Computed values

When a substitutional In impurity next to a substitutional Pt impurity in Si (charge 0, spin 1/2, about Cs symmetry, nucleus: Si with 4 Si at 2.36 Å, 7.85 Å from the atom with the most spin, mean of 2 alike) is calculated with PBEsol on HSE06 geometries (remark: the isotropic part lacks core polarization), the isotropic ²⁹Si hyperfine coupling a is -12.0 MHz and the axial ²⁹Si hyperfine coupling b (A∥ = a + 2b) is -2.22 MHz.
When interstitial Ir in 4H-SiC [P63mc] (4H polytype, charge +2, spin 1/2, about Cs symmetry, nucleus: Si with 4 C at 1.85 to 1.94 Å, 2.68 Å from the atom with the most spin) is calculated with r²SCAN on HSE06 geometries (remark: this charge is never the stable one; sensitive to the k-mesh; the isotropic part lacks core polarization), the isotropic ²⁹Si hyperfine coupling a is -26.4 MHz and the axial ²⁹Si hyperfine coupling b (A∥ = a + 2b) is -1.38 MHz.